{"formula": "(Pb + Ta)-doped rutile TiO2 (16-f.u. cell, Ti sites substituted with 1 Pb and 2 Ta)", "case": "lowest arrangement found, stress-free, space group P1, the ideal rutile cell's axes a ≤ b", "xc": "LDA", "remark": "not checked against measurements; the rutile cell can't hold a distortion that may lower it; the cell is polar, so this may be a frozen ferroelectric's response; undoped rutile TiO2 comes out much too soft; includes local shifts around the defects", "ionic contribution to the polarization based on formal charges [μC/cm²]": 4.6}
{"formula": "perovskite-type SrTiO3 in which sodium replaces 2 of the strontium atoms and tantalum replaces 2 of the titanium atoms in 8 formula units", "case": "one quasi-random cell, stress-free, space group Cm, pseudocubic axes a ≤ b ≤ c", "xc": "LDA", "remark": "not checked against measurements; the cell is polar, so this may be a frozen ferroelectric's response; omits the quantum motion that keeps real SrTiO3 non-polar; includes local shifts around the defects", "ionic contribution to the polarization based on formal charges [μC/cm²]": 12.1}